[HSE] rh-diindium trioxide(0001) surface, 9.7 Å slab: surface energy = 1.23 J/m²
[PET-OMat-S (machine-learned potential)] MgBe2S3 in Cc, (010) surface, 10.9 Å film: surface energy = 0.54 J/m²